DFT results

- CrAg$_{3}$Se$_{4}$ (space group #215), mercury atom occupying a silver lattice site, site fraction 1/12: r2SCAN meta-GGA substitution energy E$_{sub}$ -0.35 eV
- Ca$_{2}$AgIn (space group #225), platinum atom occupying a silver lattice site, site fraction 1/8: r2SCAN meta-GGA substitution energy E$_{sub}$ -0.94 eV